DFT results

Crystal	Space group	Theory	Theoretical largest energy gap near the Fermi level [eV]	Theoretical gap between the highest occupied and lowest unoccupied levels [eV]
Cd5ZnS3Se3	Pm	PBEsol	0.728	0.728